Zr2MnRh (P4/mmm), P4/mmm order with 67% unlike pairs by DFT (r2SCAN) => density of states within about 0.4 eV of the Fermi level 0.538 states/eV per atom, energy relative to the P4/mmm order with 33% unlike pairs 51.75 meV/atom
intermetallic Ni3Pd3AgBi (No. 38), ISPIN = 1 by hybrid DFT (HSE06) => density of states within about 0.4 eV of the Fermi level 0.678 states/eV per atom